DFT results

carbon at a Σ5 coincidence-site-lattice symmetric tilt boundary in fcc Ir, (310) plane and [001] tilt axis, 1.07 solute atoms per nm² by RPBE (remark: the same calculation in r2SCAN missed its lab check) => strongest-binding-site segregation energy, relative to the most stable site in bulk Ir (negative if bound) -1.70 eV